Q: What does DFT (PBE) give for an atomically thin sheet of hafnia?
A: The ionization energy is 7.88 eV.

Task: estimate the DFT (PBEsol) result for the (100) surface of CoFe [Cmmm] (8.3 Å film).
Answer: near-EF spin polarization -64.57 % and maximum local spin moment 2.865 μ_B

Task: estimate the DFT (PBE) result for TiIr3O8 [P2/m].
Answer: cell parameter a 4.565 Å, length of lattice vector b 3.147 Å and cell length c 9.138 Å

Task: estimate the r2SCAN+rVV10 result for ThRhAl [#189] (remark: doubtful: it includes the strain energy of another functional's geometry).
Answer: formation enthalpy -0.94 eV per atom

Q: What does DFT (PBEsol) give for Si3GeC2 [Cc]?
A: The cell parameter a is 5.798 Å, the length of lattice vector b is 10.08 Å, the cell length c is 5.719 Å, the mass per unit volume is 3.794 g/cm³, the mean nearest-neighbor separation is 1.978 Å and the conventional-cell β is 108.6 °.

Task: estimate the DFT (PBEsol) result for germanium.
Answer: bulk modulus B0 68 GPa
When it is measured, the bulk modulus is 75 GPa (diamond, 300 K).

Task: estimate the DFT (PBEsol) result for Ba₃Sc₂S₆ [#139].
Answer: formation enthalpy -2.06 eV per atom

Task: estimate the DFT-LDA result for the (010) surface plane of ordered Ge₀.₅Si₀.₅O₂ [#65] (t_film = 15.3 Å).
Answer: calculated minimum direct energy gap 2.328 eV

Q: What does DFT-LDA give for the (10-10) surface plane of Mo₃CrN₄ [#164] (t_film = 12.3 Å) (remark: doubtful)?
A: The DOS near EF (about ±0.2 eV) is 0.613 states/eV per atom.

Q: What does HSEsol give for an atomically thin sheet of lead monoxide?
A: The ionization energy is 5.20 eV.

Task: estimate the r2SCAN+SOC result for Ge-site Sn (SnGe) (site 2 of 3) in ordered WGe₀.₇₅Si₁.₂₅ [#38] (sublattice concentration 1/6).
Answer: DOS near EF (about ±0.4 eV) 0.156 states/eV per atom

Task: estimate the DFT-LDA result for rock-salt InN [Fm-3m].
Answer: DOS near EF (about ±0.2 eV) 0.039 states/eV per atom

Task: estimate the DFT (PBEsol) result for the (11-20) surface of Ga3AlP3As [R3m] (3.9 Å film).
Answer: EA 3.82 eV

Q: What does vdW-DF-cx give for the (11-20) surface plane of NiPt [#187] (t_film = 5.4 Å)?
A: The total magnetic moment per atom is 0.55 Bohr magnetons per atom.

Task: estimate the DFT (PBE) result for PdTe2 [P-3m1].
Answer: DOS near EF (about ±0.2 eV) 0.492 states/eV per atom

Task: estimate the DFT (PBEsol) result for ordered Al₀.₂₅Ga₀.₇₅P₀.₂₅As₀.₅Sb₀.₂₅ [#8].
Answer: CBM effective mass 0.08 mₑ